Simulation summary

rock-salt gadolinium bismuthide (001) surface, 15.7 Å slab
functional: WC
remark: doubtful: the average over energy may be far from the value at the Fermi level itself, and can even change the other way
electronic DOS in a window of about ±0.2 eV centered on the Fermi energy: 0.261 states/eV per atom
spin polarization around the Fermi energy: -30.52 %